Calculations on elpasolite-type K₂NaCuF₆ with DFT (PBE) yield an average volume per atom of 14.8 Å³/atom. With DFT (r2SCAN), we obtain for cubic KRuO₃ (Pn-3, no. 201) an average volume per atom of 14.1 Å³/atom.